DFT results

Mg-doped wurtzite ZnO with Mg on 50% of cation sites, zero stress, one Zn24Mg24O48 special quasirandom structure (SQS) | HSE06 hybrid DFT (remark: not checked against measurements) | open-circuit longitudinal sound velocity along the c axis 7.10 km/s
single F adatom on clean NiSi(010) (Pnma setting with b as the shortest axis) | r2SCAN+rVV10 (remark: this method missed its lab check on barriers; the search for paths was incomplete; probably depends on the cell's size; the thin slab distorts; the surface is metastable, as it has a lower form) | activation energy for adatom hopping along the easiest direction 1.034 eV | hopping diffusion barrier along the second easiest direction 2.167 eV
SiH3(NiPr2) adsorbed on hydroxylated monoclinic HfO2(-111) with 2.3 × 10¹⁴ terminal and 2.3 × 10¹⁴ bridging OH per cm², non-dissociative adsorption, θ = 0.76 nm⁻² | r2SCAN+rVV10 | shortest bond from adsorbate H to surface Hf 2.06 Å | shortest bond from adsorbate Si to surface O 1.72 Å | shortest donor-H-to-acceptor distance in O-H···N hydrogen bonds from the surface 1.67 Å | maximum adsorption-induced Si–H bond length change 0.220 Å | maximum adsorption-induced Si–N bond length change 0.042 Å | maximum adsorption-induced C–N bond length change 0.023 Å
alpha-quartz SiO2 in #154, Ag at an interstitial site, charge +2, spin 1/2, about C2 symmetry, nucleus: Ag with 6 O at 2.06 to 2.50 Å, part of the defect and with the most spin | PBEsol on HSE06 geometries (remark: transition-metal guests' couplings missed their lab check; the orbital term is left out, and may be large) | isotropic component of the silver-107 hyperfine tensor -50.5 MHz | (A_∥ − A_iso)/2 for ¹⁰⁷Ag -28.8 MHz